Simulation summary

According to evGW0, bismuth niobate in C2/c, monoclinic has a calculated band gap of 4.1 eV. Experiment gives BiNbO4 (phase not stated) a band gap of 2.6 eV.
According to hybrid DFT (HSE06), Nd2SrTe4 in P2/m, monoclinic (remark: 4f levels left out) has a calculated band gap of 1.2 eV.
At the hybrid DFT (HSE06) level, LiCuB2S4 in I-4 shows a calculated band gap of 2.9 eV.
At the DD-RSH-CAM with spin-orbit coupling level, ordered Ge0.5Si0.5As in Pm, monoclinic shows a calculated band gap of 1.9 eV.
According to DFT (PBEsol), TlKS in Pnma, orthorhombic has a calculated band gap of 1.6 eV.
At the hybrid DFT (HSE06) level, Ru4Co2V2Ta3TiCaSb7 in R3m, rhombohedral shows a calculated band gap of 0.0 eV.
At the hybrid DFT (HSE06) level, Ge6W8Mo3As6Te5Se2S15 in P3, trigonal shows a calculated band gap of 0.8 eV.
According to hybrid DFT (HSE06), ZnK4OS2 in P2_1/c, monoclinic has a calculated band gap of 3.2 eV.